Calculated properties

| compound | space group | system | theory | magnetic moment per atom [Bohr magnetons per atom] |
|---|---|---|---|---|
| intermetallic MnFe3 | P4/mmm | (110) in-plane biaxial strain of -2% | DFT-LDA | 1.77 |
| gadolinium gold antimonide (GdAuSb2) | P4/nmm | - | GGA-PBEsol | 1.72 |